DFT results

Compound  Symmetry  System  Functional  Remark  Result
InSb3S6  No. 11  sheet, 1-layer slab  r2SCAN+D3(BJ)  doubtful: it includes the strain energy of another functional's geometry  formation energy -0.33 eV/atom
Pd8Si2P  No. 12  -  PET-OMat-S (machine-learned potential)  -  volume 14.7 Å³/atom